We ran HSE06 hybrid DFT on MgNb$_4$Se$_8$ (space group C2/m, no. 12) and found that its calculated energy gap is 0.3 eV. We ran r2SCAN meta-GGA on ScVMn4 (space group R3m) and found that its calculated energy gap is 0.0 eV.